Simulation summary

Formula; Space group; Case; Method; Remark; Defect formation enthalpy ΔHf [eV]
titanium ruthenium silicide TiRu6Si5; C2/m, #12; neutral Ru vacancy defect (next to 6 Ru, 7 Si and 1 Ti), 36-atom cell, from the pure elements; DFT (PBEsol); doubtful; 2.15
FeCaTeO6; P312, #149; neutral O self-interstitial, 27-atom cell, from the pure elements; LAK; doubtful: it includes the strain energy of another functional's geometry; 2.98
tantalum vanadium nitride Ta3VN4; P-6m2, #187; neutral Ta vacancy defect (site 2 of 2), 32-atom cell, from the pure elements; DFT (PBEsol); -; 4.00
Hf-Pd-Au compound HfPdAu2; Pmmn, #59; neutral Hf-on-Au antisite, 32-atom cell, from the pure elements; DFT (PBEsol); -; 0.84
RbSbTe2; R-3m, #166; neutral Te vacancy defect, 28-atom cell, from the pure elements; AM05; doubtful: it includes the strain energy of another functional's geometry; 1.88
La-In-Sn compound La12InSn3; P4/mmm, #123; neutral Sn vacancy defect (site 2 of 2), 32-atom cell, from the pure elements; r2SCAN+D3(BJ); doubtful: it includes the strain energy of another functional's geometry; 4.30
Cu2SiTe3; Cm, #8; neutral Si-on-Te antisite (next to 2 Cu and 2 Si), 30-atom cell, from the pure elements; DFT (PBEsol); -; 0.87
Co-Ni-Cu compound CoNi4Cu3; P2/m, #10; neutral interstitial N, 32-atom cell, from the pure elements; hybrid DFT (HSE06); doubtful: it includes the strain energy of another functional's geometry; 0.36